compound & space group & system & method & remark & result \\
\hline
cubic Tl$_2$InVF$_6$ & Fm$\bar{3}$m, cubic & - & PBE & doubtful: it includes the strain energy of another functional's geometry & formation energy -2.3 eV/atom \\
trigonal AuCuSn$_2$ & P$\bar{3}$m1, trigonal & +3.6% strain along [0001], no Poisson relaxation & PBEsol+SOC & - & density of states within about 0.2 eV of the Fermi level 0.337 states/eV per atom; mean Fermi velocity 10.93 10⁵ m/s \\
ZrWC2 & Pmm2 & - & PBE & - & density of states within about 0.2 eV of the Fermi level 0.775 states/eV per atom; mean Fermi velocity 2.868 10⁵ m/s \\
hexagonal KCuO & P6$_3$/mmc, hexagonal & - & SevenNet-0 (machine-learned potential) & without LO-TO splitting & highest zone-center phonon frequency 202 cm-1 \\
rhombohedral SnSi$_4$C$_5$ & R3m, rhombohedral & - & PET-OMAD-S+D3(BJ) (machine-learned potential) & - & elastic constant C44 115.0 GPa; Poisson's ratio (Hill average) 0.207; Vickers hardness (empirical estimate) 21.80 GPa; longitudinal speed of sound in a polycrystal 9.514 km/s; transverse speed of sound in a polycrystal 5.783 km/s; elastic Debye temperature 850.3 K \\
L21 FeCo$_2$Ge & - & - & PBE & - & mean Fermi velocity 2.697 10⁵ m/s; largest spin moment on one atom 2.802 μB \\
trigonal Cs$_4$Au$_6$S$_5$ & P31m, trigonal & - & AM05 & - & computed band gap 2.3 eV \\
Ti3Co3Ge2Si & P-6 & +3.6% uniaxial strain along [1-100], other dimensions held & r2SCAN & - & mean distance to the nearest neighbour 2.429 Å; shortest distance from Si to its first shell of neighbours 2.313 Å; longest distance from Si to its first shell of neighbours 2.600 Å \\
Ir2Ni6TiSi3 & Pm & - & PET-OMat-S (machine-learned potential) & - & bulk modulus 208 GPa \\
rhombohedral Sn$_3$ZnO$_4$ & R3m, rhombohedral & under 0.5 GPa & rev-vdW-DF2 & - & change in volume -0.942 % \\
tetragonal VAu$_4$ & I4/m, tetragonal & (110)-plane biaxial strain: +2.4% & PBE & doubtful & energy relative to the unstrained cell 8.882 meV/atom \\
antifluorite K2PtCl6 & Fm-3m & - & GW (G₀W₀@PBE) & - & computed smallest direct gap 4.010 eV \\